First-principles data

| crystal | space group | case | theory | remark | ionization energy [eV] |
|---|---|---|---|---|---|
| SrSnS3 | R-3 | (11-20) surface, 13.6 Å film | r²SCAN | - | 6.1 |
| Na2O6TeTi (11-20) surface | R-3 | thickness t = 5.4 Å | r²SCAN | - | 6.3 |
| S3Sc2 (10-10) surface | R-3c | thickness t = 7.4 Å | vdW-DF-cx | - | 6.4 |
| GeMn2Se4 (101) surface | I-42m | thickness t = 5.1 Å | HSE06 | not the ground state; doubtful: this k-mesh is coarse for a metal | 6.3 |
| Ag2GeMgTe4 (100) surface | I-42m | thickness t = 15.8 Å | WC | - | 5.5 |
| Ge2I6Sr | C2/m | isolated sheet, 1L | LDA | - | 6.4 |
| Si2GeSn | Fmm2 | (010) surface, 19.4 Å film, hydrogen-capped | LDA | - | 4.3 |
| Br2S2Zr | C2/m | isolated sheet, 1L | LDA | - | 6.2 |